{"compound": "Pb3Mg4Cs4", "space_group": "I4/mmm, no. 139", "method": "r²SCAN", "calculated band gap [eV]": 0.0}
{"compound": "Bi2Ca3Br6", "space_group": "R-3m, no. 166", "method": "HSE06", "calculated least direct gap [eV]": 1.11}
{"compound": "CoSeS", "space_group": "P213", "method": "PBE", "formation energy [eV/atom]": -0.3}
{"compound": "Cu2TlBr3", "space_group": "Cmc2_1, no. 36", "method": "r2SCAN+rVV10", "volume [Å³/atom]": 27}